DFT results

Formula, Symmetry, System, Method, Result, measured
rhombohedral NiBa₂P, "R3m, rhombohedral", "Sr-on-Ba substitution (site 2 of 2), on 1 of 14 sublattice sites", DFT-r2SCAN, "length of lattice vector a 4.172 Å; length of lattice vector c 26.01 Å; doped-site bond distance d_avg, averaged over the 6 nearest neighbours 3.084 Å; relative change in mean atomic volume -0.993 %", -
LiCuIn4As2S4, Pmn21, -, DFT-r2SCAN, length of lattice vector a 4.125 Å; unit cell dimension b 8.267 Å; length of lattice vector c 16.89 Å; density 4.657 g cm⁻³; mean nearest-neighbour distance 2.450 Å; average bond length from As to its 4 closest atoms 2.600 Å, -
rhombohedral Y₈Si₃PTe₄, "R-3m, rhombohedral", "Hf-on-Y substitution (next to 3 Si and 3 Te), on 1 of 16 sublattice sites", DFT-PBEsol, "length of lattice vector a 8.246 Å; length of lattice vector c 20.85 Å; doped-site bond distance d_avg, averaged over the 6 nearest neighbours 2.859 Å; relative change in mean atomic volume -1.435 %", -
CdZn5Te6, Cm, -, DFT-r2SCAN, length of lattice vector a 22.74 Å; unit cell dimension b 4.359 Å; length of lattice vector c 7.186 Å; conventional unit cell angle β 90.04 deg, -
triclinic Cu₁₃Au₂, "P-1, triclinic", "Pd-on-Au substitution, on 1 of 4 sublattice sites", DFT-r2SCAN, "length of lattice vector a 5.770 Å; unit cell dimension b 5.810 Å; length of lattice vector c 6.344 Å; doped-site bond distance d_avg, averaged over the 12 nearest neighbours 2.614 Å; relative change in mean atomic volume -0.772 %", -
cubic Bi₃Zr₄, "I-43d, cubic", "Sb-on-Bi substitution, on 1 of 12 sublattice sites", DFT-r2SCAN, "length of lattice vector a 8.811 Å; doped-site bond distance d_avg, averaged over the 8 nearest neighbours 2.981 Å; relative change in mean atomic volume -0.476 %", -
Sc3IrGa3, C2/m, "Al substituting for Ga (next to 1 Ga and 3 Ir), 1 in 18", DFT-r2SCAN, "length of lattice vector a 10.13 Å; unit cell dimension b 3.997 Å; length of lattice vector c 13.70 Å; doped-site bond distance d_avg, averaged over the 4 nearest neighbours 2.528 Å; relative change in mean atomic volume 0.045 %", -
WZ InAs, -, -, DFT-r2SCAN, length of lattice vector a 4.310 Å; length of lattice vector c 7.080 Å, a = 4.274 Å (wurtzite)
orthorhombic CrMg₅Si₆O₁₈, "Imm2, orthorhombic", near pair, DFT-HSE06, length of lattice vector a 8.042 Å; unit cell dimension b 13.37 Å; length of lattice vector c 9.146 Å; minimum Cr–Cr separation 2.707 Å, -
Mn4GaGe3, R3, -, DFT-PBEsol, length of lattice vector a 6.555 Å; length of lattice vector c 8.199 Å, -
trigonal Al₃Pt₂, "P-3m1, trigonal", "Zn-on-Pt substitution, dopant: Zn, 8.33%", DFT-r2SCAN, "length of lattice vector a 4.231 Å; length of lattice vector c 5.163 Å; doped-site bond distance d_avg, averaged over the 11 nearest neighbours 2.736 Å; relative change in mean atomic volume 0.386 %", -
LaIr2B2N, I4/mmm, "P substituting for N, 1 in 5", DFT-r2SCAN, "length of lattice vector a 3.924 Å; length of lattice vector c 10.34 Å; doped-site bond distance d_avg, averaged over the 2 nearest neighbours 2.043 Å; relative change in mean atomic volume 3.698 %", -
orthorhombic Zn₄As₂Se, "Cmcm, orthorhombic", "Al-on-Zn substitution (4-fold site), on 1 of 16 sublattice sites", DFT-PBEsol, "length of lattice vector a 6.471 Å; unit cell dimension b 11.18 Å; length of lattice vector c 8.020 Å; doped-site bond distance d_avg, averaged over the 4 nearest neighbours 2.479 Å; relative change in mean atomic volume 0.134 %", -
Al2NP, P-4m2, "C substituting for N, 1 in 8", DFT-r2SCAN, "length of lattice vector a 3.437 Å; length of lattice vector c 5.039 Å; doped-site bond distance d_avg, averaged over the 4 nearest neighbours 1.985 Å; relative change in mean atomic volume 0.516 %", -
orthorhombic TaZr₃Si₂, "Fmm2, orthorhombic", "Nb-on-Ta substitution, on 1 of 6 sublattice sites", DFT-r2SCAN, "length of lattice vector a 5.244 Å; unit cell dimension b 9.058 Å; length of lattice vector c 9.287 Å; doped-site bond distance d_avg, averaged over the 15 nearest neighbours 3.157 Å; relative change in mean atomic volume 0.109 %", -
Au2Ag, Fddd, "In substituting for Ag, 1 in 8", DFT-r2SCAN, "length of lattice vector a 5.835 Å; unit cell dimension b 5.832 Å; length of lattice vector c 24.77 Å; doped-site bond distance d_avg, averaged over the 12 nearest neighbours 2.931 Å; relative change in mean atomic volume 0.660 %", -